Calculated properties

compound & space group & case & functional & remark & result \\
\hline
aluminum nitride & - & substitutional Ir on the Al site, charge -1, spin 3/2, about C3v symmetry, nucleus: Ir with 4 N at 2.10 to 2.14 Å, part of the defect and with the most spin & HSE06 & - & ∫(ρ↑ − ρ↓) dV over the atom's Voronoi cell 1.949 electrons; local s-channel spin population (PAW-sphere projection) 0.101 electrons; integrated p spin density inside the atomic PAW sphere 0.045 electrons; d-orbital spin population in the atom's PAW sphere 1.628 electrons; f component of the site's PAW-sphere spin magnetisation 0.001 electrons \\
ZrSi2 & Cmcm & free-standing 1.56 nm diameter [001] nanowire, 42 atoms per repeat, as Zr14Si28 & r2SCAN & partly reconstructed from the ideal cut & density of states at the Fermi level 0.453 states/(eV atom) \\
HfO2 & Pca21 & La on Hf's site, charge +1, spin 1, about C1 symmetry, nucleus: O with 3 Hf at 2.13 to 2.24 Å and 1 O at 2.29 Å, with the most spin & HSE06 & a lower, rearranged state exists; the defect's images may have set the spin's place; the electron may be partly the host's own & integrated p spin density inside the atomic PAW sphere 0.490 electrons \\
dissociation of adsorbed AlH(CH$_3$)$_2$ into adsorbed AlH(CH$_3$) and CH$_3$ on the Al-terminated RuAl(100) surface precovered with 14.9 aluminum atoms per nm² & - & slab area 1.07 × 10⁻¹⁴ cm² per cell & rev-vdW-DF2 & this method puts whole depositions too far uphill; the layer is metastable & energy change of the surface reaction, each species adsorbed on its own -0.09 eV \\
gaseous Fe(allyl)2 & - & name: bis(allyl)iron & binary-encounter-Bethe (BEB) theory on Hartree-Fock orbitals with an ωB97M-V threshold & not checked against measurements & Maxwellian EII rate coefficient at kT_e = 2 eV 7.9e-16 m³/s \\
a W vacancy near the interface of amorphous HfO2 on monolayer WSe2 & - & 3.2 Å into the monolayer WSe2 from interface 2, at a site bonded to 6 Se & TASK & one site in one model; one charge is only metastable; the carrier is trapped on other atoms nearby; not converged with the cell's size; the same calculation in HSE06 missed its lab check & thermodynamic charge transition level ε(-3/-4) relative to the valence band maximum of monolayer WSe$_2$ 1.55 eV \\
N-doped amorphous Ga-Zn-O (one N_O, Ga:Zn = 1:1) & - & - & r2SCAN & a learned potential made the glass; not checked against measurements, and a related check on crystals missed & site-to-site standard deviation of the +1/-1 thermodynamic transition level 0.29 eV; standard deviation over sites of the (+1/-1) transition level above the valence band maximum 0.26 eV \\
a Ge vacancy near the interface of Al2O3 on Ge(001) & - & 7.6 Å into the Ge from interface 1, the upper (001) face of Ge against Al2O3, at a site bonded to 4 Ge, Fermi level at the VBM of Ge, against Ge & HISS & one site in one model; not converged with the cell's size; not checked against measurements & defect formation energy in charge state 0 3.54 eV; defect formation energy in charge state -1 3.69 eV; defect formation energy in charge state -2 4.03 eV \\
O_i near the SiO$_2$/4H-SiC(11-20) interface & - & interface 2, 0.4 Å into a-SiO$_2$, charge 0: bonded to 1 C + 2 Si, charge -2: bonded to 2 Si & HISS & one site in one model; its rebonding leaves an atom further out short of a bond; its depth differs with its charge; the same calculation in HSE06 missed its lab check & (0/-1) charge transition level above the VBM of 4H-SiC 2.01 eV; (-1/-2) charge transition level above the VBM of 4H-SiC 2.44 eV \\
tantalum diboride & P6/mmm & F bound to the B vacancy, fluorine with 1 B in its first coordination shell & PBEsol on rescaled r2SCAN geometries & not checked against measurements; the real crystal is probably full of vacancies, unlike this ideal one & binding energy of interstitial fluorine to the vacancy excluding ZPE (positive for attraction) 1.89 eV; trapping energy of interstitial fluorine at the vacancy (positive if trapping is favourable, including r2SCAN zero-point energy) 1.89 eV \\
platinum dialuminide & Fm-3m & C bound to the Pt vacancy & RPBE on rescaled r2SCAN geometries & not checked against measurements; the lowest interstitial has a host atom off its site, which may take a high barrier to reach; in the undisturbed crystal it would dissolve less, bind to vacancies more strongly and perhaps move faster & log10 of the vacancy-to-host-atom ratio at which half of the carbon is trapped at 100 °C -27.9; log10 of the vacancy-to-host-atom ratio at which half of the carbon is trapped at 400 °C -15.3; log10 of the vacancy-to-host-atom ratio at which half of the carbon is trapped at 800 °C -9.5 \\
a-InGaZnO (In:Ga:Zn = 1:1:2) & - & O atom (neighbours Ga at 1.83 Å (which has 4 O), Zn at 1.92 Å (4 O), Zn at 1.92 Å (4 O); 3.45 Å from the defect) at an O vacancy (charge +2; the missing O was bonded to 4 Zn; nearest metals Zn at 2.2 Å, Zn at 2.5 Å, Zn at 2.6 Å, Ga at 3.3 Å and Ga at 3.6 Å), broadened by 1 eV, energy scale aligned to the experimental peak of ZnO & r2SCAN with half a core hole & such values missed their lab check; a learned potential made the glass & O K-edge absorption onset at a cross section of 0.25 Mb 532.08 eV; E$_{centroid}$ (O K-edge XAS, 528–548 eV) 538.94 eV; photon energy of the 1st of 2 absorption maxima at the oxygen K edge 536.0 eV; O K-edge NEXAFS peak energy (2nd peak out of 2) 546.5 eV \\
Q³ α-cristobalite SiO$_2$(101) surface (4.9 SiOH nm⁻²) & - & band of the O-H stretch of hydrogen-bonded OH bonded to Si (one mode per cell) at the reacting site after the step O-HfI3* + NH3 → O-HfI2(NH2)* + HI (earlier: HfI4 binds at O-H and loses I as HI), computational cell 1.6 nm² in area & rev-vdW-DF2 & not checked against measurements; the product may have lower forms & absolute IR intensity A per cell (E-field perpendicular to the surface) 330 km/mol \\
amorphous Al$_2$O$_3$ with 7.2 F/nm² & - & ligand transfer F* + SiBr4 → Br* + SiFBr3, which hands Br to a top Al atom (originally bonded to 2 O and 2 F), periodic surface cell, 1.11 nm² in area & rev-vdW-DF2//r2SCAN+rVV10 & r2SCAN+rVV10 missed its lab check on barriers; one patch of a glass that a learned potential made; the surface is metastable, as it has a lower form & ΔE‡ relative to the adsorbed state 0.71 eV; E$_{TS}$ relative to the separated reactants 0.15 eV; reverse activation energy from the adsorbed products 0.69 eV; effective barrier including desorption, defined as the largest rise from any state to a later state 0.71 eV \\
a-InGaZnO (In:Ga:Zn = 1:2:1) & - & Ga atom (bonded to 4 O; 1.93 Å from the defect) at an O vacancy (charge +2; the missing O was bonded to 1 In, 1 Ga and 1 Zn; nearest metals Ga at 1.9 Å, Zn at 2.1 Å, In at 3.0 Å, In at 3.1 Å and In at 3.4 Å) & HSE06 on r2SCAN geometries & such values missed their lab check; a learned potential made the glass; the structure isn't a minimum in HSE06; includes a lasting rearrangement of the glass & NQCC C_Q for Ga-71 -19.9 MHz \\
dissociation of adsorbed SiH$_2$I$_2$ into SiHI$_2$* and H* on Si-terminated TaSi$_2$(10-12) bearing 7.9 CH$_3$O per nm² & - & slab area 1.53 × 10⁻¹⁴ cm² per cell & RPBE//rev-vdW-DF2 & not checked against measurements; the surface itself rearranges; the layer rearranges into a lower form than its reference; an adsorbed state may be short-lived; it may split as it lands; the layer has a lower arrangement that the search missed; the search may have missed a lower arrangement of the layer; may include a further rebuilding of the surface & energy change of the surface reaction, each species adsorbed on its own 1.37 eV \\
Rh(hfac)(CO)$_2$(ads) → Rh(CF$_3$C(O)CC(CF$_3$)O)(CO)$_2$(ads) + H(ads) on Rh(111) bearing 11.4 Al atoms per square nanometre & - & 1.57 nm² cell, hfac: hexafluoroacetylacetonate & harmonic transition-state theory on RPBE//rev-vdW-DF2 & the surface itself rearranges; it may split as it lands; the layer has a lower arrangement that the search missed; the layer rearranges into a higher form than its reference, and a lower one may exist; the search may have missed a lower arrangement of the layer; may be too fast, as any rise to the separated fragments isn't counted & log10 k$_{fwd}$ (s⁻¹) at 200 °C -11.0; log10 k$_{fwd}$ (s⁻¹) at 300 °C -6.8; log10 k$_{fwd}$ (s⁻¹) at 400 °C -3.9 \\
a single Pd adatom at an A step (with a square microfacet) of Ni(111) & - & - & RPBE & - & nearest-neighbor Ni distance at the step foot 2.55 angstrom; Bader charge at the foot of the step -0.22 e; magnitude of the Hirshfeld spin moment at the step's foot 0.24 μB \\
cristobalite-like germanium diselenide & I-42d & Ni interstitial defect & r2SCAN+rVV10 with HSE06 band edges & a lower state may be missing & zero-phonon transition energy for hole capture by the q = 0 defect 1.35 eV; lattice relaxation energy for hole capture by the 0 charge state 0.31 eV; average vibrational quantum for hole capture by a center of charge 0 17 meV; Huang–Rhys factor S (lower bound, hole capture, q = 0) 18.1; classical barrier ΔE$_b$ for non-radiative hole capture in the 0 charge state 0.88 eV; luminescence band width at 300 K for capture of a hole by the defect with charge 0 0.30 eV \\
Ga replacing Al near the interface of an amorphous Al$_2$O$_3$ layer on amorphous InGaZnO$_4$ & - & 1.3 Å into the amorphous Al2O3 from interface 2, at a site bonded to 4 O, Fermi level at the VBM of amorphous InGaZnO4, against α-Ga and fcc Al & r2SCAN & one site in one model; not checked against measurements & defect formation energy in charge state 0 3.00 eV \\
Mo solute at the Σ9 (114)[1-10] STGB in bcc W & - & replacing W, 1.17 solute atoms per nm² & r2SCAN & - & shortest Mo–W interatomic distance 2.66 angstrom; net atomic charge of the Mo solute from Bader analysis 0.42 e; grain boundary expansion relative to the clean boundary, measured along the boundary normal 0.00 angstrom \\
titanium nitride & Fm-3m & migration of the Ga interstitial & r2SCAN & not checked against measurements & E$_m$ (3D) 1.40 eV; highest saddle-point energy along the Ga diffusion path relative to bulk Ga 11.95 eV \\
a-InGaZnO$_4$ terminated by OH at an areal density of 6.9 nm⁻² & - & band of the O-H stretch of OH bonded to two Zn (mixed with the O-H stretch of OH bonded to Ga and In; one mode per cell) at the reacting site after the step O-H* + O-SiH3* → (O)2SiH2* + H2 (earlier: SiH3(NiPr2) binds at O-H and loses NiPr2 as HNiPr2), computational cell 1.2 nm² in area & PBEsol & not checked against measurements; one small patch, and a learned potential made the glass; the product may have lower forms & absolute IR intensity A per cell (E-field perpendicular to the surface) 20 km/mol \\
amorphous In-Ga-Zn oxide (In:Ga:Zn = 1:1:4) & - & Zn atom (bonded to 4 O; 3.79 Å from the defect) at an O vacancy holding one H (charge -1; as H on metal; the missing O was bonded to 1 In and 2 Zn; nearest metals Zn at 1.6 Å, Zn at 1.8 Å, In at 1.8 Å, In at 2.8 Å and Zn at 2.8 Å) & r2SCAN & such values missed their lab check; a learned potential made the glass; metals trap two of the electrons, and in HSE06 such forms are almost never as stable as charge +1 & ⁶⁷Zn quadrupole coupling constant (C_Q) 24.8 MHz; EFG asymmetry parameter η 0.54 \\